DFT results

Calculations on a free-standing (-201) film of 6 cation layers cut from β (C2/m) Ga2O3 (indexed on a 12.2 × 3.0 × 5.8 Å cell, 2×1 cell, with 1 × (3 O replaced by 2 N) on each face per 45 Å² cell) with r2SCAN+rVV10 (remark: not checked against measurements) yield a mean bond length of N bound to 4 cations (inside the film) of 1.96 Å and a mean Bader charge of N bound to 4 cations (inside the film) of -1.58 e.

With r2SCAN+rVV10, we obtain for a slab model of the orthorhombic Pca21 HfO<sub>2</sub> (101) surface (free-standing, 8 cation layers) (polar axis c, with 1 × (O replaced by NH) on each face per 36 Å² cell) (remark: not checked against measurements; it may have no barrier to the lower form; only metastable) a mean bond length of N bound to 4 cations (inside the film) of 2.11 Å and a mean Bader charge of N bound to 4 cations (inside the film) of -1.66 e.

Calculations on a free-standing (100) film of 6 cation layers cut from polar orthorhombic (Pca21) ZrO2 (polar axis c, with 1 × (3 O replaced by 2 N) on each face per 26 Å² cell) with r2SCAN+rVV10 (remark: not checked against measurements) yield a ⟨d<sub>M</sub>–N⟩ for μ_4-N at the lower-E<sub>vac</sub> surface of 2.14 Å, a Bader charge averaged over N sites bound to 4 cations on the face of lower vacuum level of -1.66 e, a ⟨d<sub>M</sub>–O⟩ for μ_2-O at the lower-E<sub>vac</sub> surface of 2.03 Å, a Bader charge averaged over O sites bound to 2 cations on the face of lower vacuum level of -1.31 e, a ⟨d<sub>M</sub>–O⟩ for μ_4-O at the lower-E<sub>vac</sub> surface of 2.24 Å and a Bader charge averaged over O sites bound to 4 cations on the face of lower vacuum level of -1.38 e.

With r2SCAN+rVV10, we obtain for a free-standing (0001) film of 4 cation layers cut from layered hexagonal (P63/mmc) GaN (indexed on a 3.3 × 3.3 × 4.7 Å cell, bare) (remark: not checked against measurements) a ⟨d<sub>M</sub>–N⟩ for μ_4-N at the lower-E<sub>vac</sub> surface of 2.01 Å and a Bader charge averaged over N sites bound to 4 cations on the face of lower vacuum level of -1.61 e.